Computed values

The Zr_{Mo} defect in rhombohedral MoB₂ (on 1 of 8 sublattice sites) was studied in r²SCAN, where its N(E) within ~0.4 eV of E_F equals 0.261 states/eV per atom.
Within r²SCAN, the neutral Y_{Ir} defect in Y₃Ir₂Ga₉ (space group C2/m, no. 12) (calculated in a cell of 28 atoms) is found to have a N(E) within ~0.4 eV of E_F of 0.314 states/eV per atom.
Within HSE12s, a neutral Hf-on-Zr antisite (site 1 of 2) in Hf3Zr2C3N2 (space group P1) (30-atom cell) is found to have a N(E) within ~0.4 eV of E_F of 0.182 states/eV per atom.
Nb₂Mo₂O₉N (space group Imma, no. 74) (widely separated impurity pair) was studied in HSE06, where its N(E) within ~0.4 eV of E_F equals 0.111 states/eV per atom.
Within vdW-DF2, Ba₂Sr₂Cu (space group P4/mmm, no. 123) is found to have a N(E) within ~0.4 eV of E_F of 1.114 states/eV per atom.
Ba₃LiZn₂Cd₃Ga₆ (space group C2, no. 5) was studied in optB88-vdW, where its N(E) within ~0.4 eV of E_F equals 0.497 states/eV per atom.
The neutral V_{Ga} defect (next to 4 Ga, 2 Hf and 6 Ti) in HfTi₅Ga₆ (space group Immm, no. 71) (calculated in a cell of 36 atoms) was studied in PBEsol, where its N(E) within ~0.4 eV of E_F equals 0.757 states/eV per atom.
Within vdW-DF3-opt1, the neutral V_{Fe} defect in YFeSi (space group P4/nmm, no. 129) (calculated in a cell of 24 atoms) is found to have a N(E) within ~0.4 eV of E_F of 0.932 states/eV per atom.
Within TM, Sr₃Cu₂O₇ (space group I4/mmm, no. 139) is found to have a N(E) within ~0.4 eV of E_F of 0.531 states/eV per atom.
ZrSe (space group P4/nmm) was studied in HSEsol, where its N(E) within ~0.4 eV of E_F equals 0.406 states/eV per atom.
The F_{O} defect (site 3 of 3) in Sc₆O₅ (space group C2/m, no. 12) (on 1 of 15 sublattice sites) was studied in HSE06, where its N(E) within ~0.4 eV of E_F equals 0.349 states/eV per atom.
The Al_{B} defect in SrPt₂B (space group P3₂12, no. 153) (on 1 of 9 sublattice sites) was studied in PBEsol, where its N(E) within ~0.4 eV of E_F equals 0.354 states/eV per atom.